Calculated properties

formula	method	remark	Eth (thermochemical, 0 K) [eV]
gas-phase dissociative electron capture by NiCl₂(AsH₃) producing the rearrangement ion [NiCl(AsH₃)]⁻ and a free Cl atom	ωB97M-V//ωB97X-D3(BJ)	not checked against measurements	1.33
gas-phase ion-pair formation e⁻ + InCl2(OEt) → InCl(OEt)⁺ + Cl⁻ + e⁻	PBE0-D3(BJ)//ωB97X-D3(BJ)	not checked against measurements	7.67